Calculated properties

- tetragonal Sc5In2N7 in I4/mmm, tetragonal, -0.75% [001] uniaxial strain: r2SCAN meta-GGA theoretical Eg^dir 0.651 eV